## a-InGaZnO4 model prepared by cooling at 270 K/ps, O atom (bonded to 1 Ga and 3 Zn; 3.23 Å from the defect) at an O vacancy (charge +2; the missing O was bonded to 2 In and 2 Zn; nearest metals In at 2.2 Å, In at 2.4 Å, Zn at 2.7 Å, Zn at 2.9 Å and Zn at 3.1 Å)
r²SCAN results
remark: not checked against measurements; a learned potential made the glass; without the cell's charged background, about 0.2 eV higher per unit of positive charge; with the core hole its sign may differ
initial-state O 1s core-level shift (CLS) from the mean O binding energy in the defect-free film: 0.47 eV
ΔE_B(O 1s, initial state) with respect to the same site in the defect-free cell: 0.15 eV